DFT results

Task: estimate the r2SCAN+SOC result for PdAuCuSn2 (P3m1).
Answer: mean density of states in a window of roughly ±0.2 eV centred on E_F 0.308 states/eV per atom

Q: What does r2SCAN meta-GGA give for Li2BaMg2Si2 (R-3m)?
A: The mean density of states in a window of roughly ±0.2 eV centred on E_F is 0.076 states/eV per atom.

Task: estimate the DFT-LDA result for Ti2Nb (No. 139).
Answer: mean density of states in a window of roughly ±0.2 eV centred on E_F 1.720 states/eV per atom and average Fermi velocity 2.688 10⁵ m/s

Q: What does DFT-LDA give for a (001)-oriented ZrIn2 surface (No. 141) (t_film = 6.8 Å) (remark: doubtful)?
A: The mean density of states in a window of roughly ±0.2 eV centred on E_F is 0.528 states/eV per atom.